DFT results

r²SCAN gives R3c-LiTaO3, 180° wall on (10-10) (the X wall) a tanh-profile domain wall width, 2ξ of 2.2 angstrom. r²SCAN gives the 180° domain wall on the (100) plane in tetragonal PbTiO3 (remark: the same calculation in r2SCAN+rVV10 missed its lab check) a tanh-profile domain wall width, 2ξ of 2.2 angstrom.